Calculated properties

PET-OMAD-S (machine-learned potential) gives tetragonal Sr$_6$CN$_2$Se (P4/mmm, tetragonal) a lowest Γ-point phonon frequency excluding acoustic modes (imaginary reported as negative) of -159.5 1/cm.